First-principles data

Calculations on Zn2NiTi (Fm-3m, #225) with r2SCAN yield a mismatch between the occupied Ni d states and those of Pd of 0.99 eV. Calculations on Mn4Si3C (P-43m, #215) with r2SCAN yield a net spin moment of 1.42 μ_B/atom. Calculations on Eu5Nb4O20As (I4_1/a, #88) with r2SCAN yield a volume per atom of 12.8 Å³ per atom. With r2SCAN, we obtain for Sn4Zr5 (P6_3/mcm, #193) a formation energy of -0.65 eV per atom. With rev-vdW-DF2, we obtain for LaHCl2 (P6_3/mmc, #194) a crystal density of 3.89 g/cm3 and a formation energy with respect to competing phases of -14 meV atom⁻¹. Calculations on B2AsP (I-42d, #122) with HSE06 yield a formation energy of -0.30 eV per atom. With r2SCAN, we obtain for Li2BeC (Cmcm) a net spin moment of 0.00 μ_B/atom. Calculations on rhombohedral sodium azide with r2SCAN yield a crystal density of 1.88 g/cm3, a formation energy with respect to competing phases of -18 meV atom⁻¹ and a cohesive energy per atom of 3.99 eV per atom. In the lab, NaN3 (R-3m) shows a density of 1.846 g/cm³ (hexagonal, 293 K). With r2SCAN+rVV10, we obtain for Pb3La2Ca3 (P6_3/mcm, #193) a formation energy of -0.74 eV per atom. Calculations on VPtO4 (I4_1md, #109) with r2SCAN yield a formation energy of -1.65 eV per atom. With HSE06, we obtain for ZnBiO2Cl (P4mm, #99) a computed Eg^dir of 4.16 eV. With r2SCAN, we obtain for ytterbium borate (R-3c, #167) a crystal density of 6.75 g/cm3, a formation energy with respect to competing phases of 35 meV atom⁻¹ and a cohesive energy per atom of 6.46 eV per atom. With r2SCAN, we obtain for thallium pyrovanadate (P-3m1, #164) a formation energy of -1.87 eV per atom. With r2SCAN, we obtain for AlCrSi2 (P4_2/mnm, #136) a shear modulus μ of 78 GPa and a modulus of elasticity of 196 GPa. Calculations on BaCs2Br4 (Pbam, #55) with r2SCAN+rVV10 yield a net spin moment of 0.00 μ_B/atom. With r2SCAN, we obtain for Cu3Mn (P6_3/mmc, #194) a net spin moment of 0.00 μ_B/atom.